According to r2SCAN+rVV10, bis(cyclopentadienyl)ruthenium adsorbed on NH-covered TiN(111) with one group on every site that the next nitrogen layer would occupy (0.93 nm² cell) has a d(C_ads–H_surf), shortest of 2.50 Å and a Q_Bader(adsorbate) of -0.01 e.
According to r2SCAN+rVV10, bis(cyclopentadienyl)ruthenium adsorbed on α-cristobalite SiO2(101) with 4.9 NH2 per nm² (1.63 nm² cell) (remark: the slab has a lower form; the surface is metastable, as it has a lower form) has a d(C_ads–H_surf), shortest of 2.48 Å and a Q_Bader(adsorbate) of 0.02 e.
At the r2SCAN+rVV10 level, (cyclopentadienyl)indium adsorbed on a full inhibitor layer of (dimethylamino)trimethylsilane (bound by SiMe3(NMe2) + H* → SiC3H9* + C2H7N; 2.7 per nm²) on amorphous Al2O3 with 7.2 OH/nm² (1.11 nm² cell) (remark: one patch of a glass that a learned potential made; the slab has a lower form) shows a d(C_ads–H_surf), shortest of 2.22 Å, a z(In, precursor) − z(top heavy atom, undisturbed layer) of 0.3 Å and a Q_Bader(adsorbate) of 0.06 e.